With vdW-DF2, we obtain for PbZnSSe (P3m1) (uniaxial strain ∥ [1-100]: +1.5%) (remark: doubtful: the gap is so narrow that the bands may be inverted) an average electron effective mass of 0.14 m_0.
Calculations on Na2CdSiO4 (C2221) with LAK yield an average electron effective mass of 0.44 m_0.